* ordered Ga0.75Al0.25P (P-43m, cubic), magnesium incorporated on the aluminum sublattice (Mg_Al), ordered alloy, chemical potentials referenced to the elemental phases: HSE06 (remark: not checked against measurements) formation energy with Fermi level in mid gap 0.72 eV, most stable charge with Fermi level in mid gap -1 e, formation energy with Fermi level at valence band top (charge -1) 1.87 eV